DFT results

mBEEF gives YRh2GaSi [P4/nmm] a DOS near E_F (about ±0.4 eV) of 0.535 states/eV per atom.
LDA predicts that tetragonal NiRuGe4 [I4/mcm, no. 140] has a DOS near E_F (about ±0.4 eV) of 0.399 states/eV per atom.
PBEsol gives Ga substituting for Al (site 1 of 3) in TiAl5 [C2/m] (1 in 30) a DOS near E_F (about ±0.4 eV) of 0.642 states/eV per atom.
r2SCAN gives a neutral Al interstitial in Sr4Mg3Al [P4/mmm] (32-atom cell) a DOS near E_F (about ±0.4 eV) of 0.710 states/eV per atom.
r²SCAN+D3(BJ) predicts that a Sb_Cu center in orthorhombic CuSr2O3 [Immm, no. 71] (1 in 5) (remark: doubtful: the average over energy may be far from the value at the Fermi level itself, and can even change the other way) has a DOS near E_F (about ±0.4 eV) of 0.142 states/eV per atom.
PBEsol predicts that orthorhombic AlAuY [Pnma, no. 62] has a DOS near E_F (about ±0.4 eV) of 0.540 states/eV per atom.
PBEsol predicts that rhombohedral Rh3Ta [R-3m, no. 166] has a DOS near E_F (about ±0.4 eV) of 0.647 states/eV per atom.
PBEsol gives hexagonal ordered Zr3Ga0.5Al0.5 [P-6m2, no. 187] a DOS near E_F (about ±0.4 eV) of 0.863 states/eV per atom.
MS-PBEl predicts that L12 Pt3Ti [Pm-3m, no. 221] has a DOS near E_F (about ±0.4 eV) of 0.606 states/eV per atom.
OFR2 gives orthorhombic Al3Fe6Zr2Hf [Immm, no. 71] a DOS near E_F (about ±0.4 eV) of 0.980 states/eV per atom, an electron spin polarization in an energy window around E_F of -56.24 % and a maximum spin magnetic moment on a single atom of 0.530 μB.
r2SCAN predicts that a neutral Ar interstitial in CaIr2Ge2 [I4/mmm] (25-atom cell) has a DOS near E_F (about ±0.4 eV) of 0.270 states/eV per atom.
r²SCAN+rVV10 predicts that orthorhombic Co5RuTa2 [Cmmm, no. 65] has a DOS near E_F (about ±0.4 eV) of 0.902 states/eV per atom.
r2SCAN predicts that a neutral Ni-on-Cr antisite in Ag2NiCr2Se6 [C2/m] (33-atom cell) has a DOS near E_F (about ±0.4 eV) of 0.286 states/eV per atom, an electron spin polarization in an energy window around E_F of -18.40 %, a net magnetic moment of the simulation cell (spin only) of 1.802 μB and a maximum spin magnetic moment on a single atom of 2.993 μB.
PBEsol predicts that Co substituting for Fe in Fe3GaSi2 [P6/mmm] (5.56% Co) has a DOS near E_F (about ±0.4 eV) of 0.632 states/eV per atom, an electron spin polarization in an energy window around E_F of -53.59 %, a net magnetic moment of the simulation cell (spin only) of 23.16 μB and a maximum spin magnetic moment on a single atom of 1.489 μB.
optB88-vdW predicts that tetragonal InAu2Zr3 [P4/mmm, no. 123] has a DOS near E_F (about ±0.4 eV) of 0.902 states/eV per atom.
PBEsol predicts that tetragonal ordered Ta0.5Nb0.5Fe3 [P4/mmm, no. 123] has a DOS near E_F (about ±0.4 eV) of 1.216 states/eV per atom, an electron spin polarization in an energy window around E_F of -32.83 %, a maximum spin magnetic moment on a single atom of 1.026 μB, a MCA energy (positive for easy-axis anisotropy) of -0.016 meV per atom, a magnetocrystalline anisotropy energy density (positive for an easy axis) of -0.217 MJ/m³ and a M_orb for the most magnetic atomic species of 0.044 μB.
N12 predicts that an Ag_Zn center (site 2 of 3) in orthorhombic Zn4PdPt3Ca2 [C222, no. 21] (1 in 12) has a DOS near E_F (about ±0.4 eV) of 0.290 states/eV per atom.
r2SCAN gives tetragonal Sn2Rh2Sr [P4/nmm, no. 129] a DOS near E_F (about ±0.4 eV) of 0.548 states/eV per atom.
PBEsol gives triclinic Sn3AuSr3 [P-1, no. 2] a DOS near E_F (about ±0.4 eV) of 0.338 states/eV per atom.
MS-B86bl gives tetragonal In6ScY [P4/mmm, no. 123] a DOS near E_F (about ±0.4 eV) of 0.421 states/eV per atom.
PBEsol predicts that La2PdSb2 [P63mc] (remark: doubtful) has a DOS near E_F (about ±0.4 eV) of 0.247 states/eV per atom.
AM05+U gives hexagonal Sc5Si3 [P63/mcm, no. 193] a DOS near E_F (about ±0.4 eV) of 0.703 states/eV per atom.
LDA predicts that monoclinic Zr2HfSe3Te2S [Cm, no. 8] has a DOS near E_F (about ±0.4 eV) of 0.222 states/eV per atom.
PBEsol gives a V_Mg (q = 0) center (next to 12 Cu, 1 Mg and 3 Y) in triclinic Cu8YMg3 [P1, no. 1] (36-atom cell) a DOS near E_F (about ±0.4 eV) of 0.467 states/eV per atom.
r2SCAN predicts that a F_O center in anti-ThCr2Si2-type BiGd2O2 (25% F) has a DOS near E_F (about ±0.4 eV) of 0.186 states/eV per atom, an electron spin polarization in an energy window around E_F of -3.60 %, a net magnetic moment of the simulation cell (spin only) of 27.92 μB and a maximum spin magnetic moment on a single atom of 6.903 μB.
r2SCAN predicts that a Ru_Fe center (site 1 of 5) in hexagonal CoFe9Mn2 [P-6m2, no. 187] (3.7% Ru) (remark: not the ground state) has a DOS near E_F (about ±0.4 eV) of 0.952 states/eV per atom, an electron spin polarization in an energy window around E_F of -64.46 %, a net magnetic moment of the simulation cell (spin only) of 101.1 μB and a maximum spin magnetic moment on a single atom of 3.551 μB.
r²SCAN+SOC gives rhombohedral Al2Hf5N3 [R-3m, no. 166] a DOS near E_F (about ±0.4 eV) of 0.311 states/eV per atom.
r²SCAN+SOC predicts that a Cd_Ca center in trigonal Pd6Ca2As3 [P31m, no. 157] (1 in 6) has a DOS near E_F (about ±0.4 eV) of 0.322 states/eV per atom.
PBEsol predicts that a Si_Mo center (6-fold site) in tetragonal Mo3B2 [P4/mbm, no. 127] (1 in 18) has a DOS near E_F (about ±0.4 eV) of 0.499 states/eV per atom.
PBEsol predicts that a Pb_Sb center (site 1 of 2) in cubic CoMnSb [Fm-3m, no. 225] (1 in 8) has a DOS near E_F (about ±0.4 eV) of 0.452 states/eV per atom, an electron spin polarization in an energy window around E_F of 19.23 %, a net magnetic moment of the simulation cell (spin only) of 29.03 μB and a maximum spin magnetic moment on a single atom of 3.525 μB.
r²SCAN+SOC predicts that Ti2In [Cmcm] has a DOS near E_F (about ±0.4 eV) of 0.977 states/eV per atom.
HSE06 predicts that cubic GaSc3O [Pm-3m, no. 221] has a DOS near E_F (about ±0.4 eV) of 0.526 states/eV per atom.